First-principles data

At the SevenNet-l3i5 (machine-learned potential) level, rhombohedral AlGa₂ScO₆ in R3 shows a bulk modulus of 191 GPa.